Y2V3O9 (P21); r2SCAN+U; volumetric swelling on lithium uptake 0.3 %; average lithium insertion voltage 3.02 V; energy above competing phases after full Li insertion 76 meV/atom; lithium uptake in atoms per formula unit 0.5; average binding energy E_b of Li inserted into the lattice voids 3.02 eV
monoclinic Ba2VO4 (P21/c); r2SCAN+U; volumetric swelling on lithium uptake 1.7 %; average lithium insertion voltage 0.38 V; energy above competing phases after full Li insertion 47 meV/atom; lithium uptake in atoms per formula unit 1; average binding energy E_b of Li inserted into the lattice voids 0.38 eV
orthorhombic CrVO4 (Cmmm); r2SCAN+U; volumetric swelling on lithium uptake 16.4 %; average lithium insertion voltage 2.57 V; energy above competing phases after full Li insertion 91 meV/atom; lithium uptake in atoms per formula unit 2; average binding energy E_b of Li inserted into the lattice voids 2.57 eV